Simulation summary

Formula; Case; Method; Remark; Result
otherwise H-covered Si(001)-2×1; band of the bend of GeH bonded to Ge and two Si (2 modes per cell) at the reacting site after the step SnH4(g) → SnH3* + H* (at the two atoms of one dimer (bare Ge and bare Ge)), 2.4 nm² cell; r2SCAN+rVV10; the product may have lower forms; "lowest harmonic frequency in the band 557 cm^-1; position of the band's highest-lying mode in the harmonic approximation 571 cm^-1"
low-cristobalite SiO2(101) (single-silanol coverage: 4.9 nm⁻²); "band of the bend of OH bonded to Hf and Si (mixed with the Si-O stretch of O bonded to Hf and Si; 2 modes per cell) at the reacting site after the step O-HfCl3* + NH3 → O-HfCl2(NH2)* + HCl (earlier: HfCl4 binds at O-H and loses Cl as HCl), A_cell = 1.6 nm²"; r2SCAN+rVV10; "such values missed their lab check in r2SCAN+rVV10; the product may have lower forms"; "lowest harmonic frequency in the band 1032 cm^-1; position of the band's highest-lying mode in the harmonic approximation 1057 cm^-1; harmonic wavenumber ν̃ probed by a surface-normal electric field 1053 cm^-1; harmonic wavenumber for an electric field parallel to the surface 1035 cm^-1"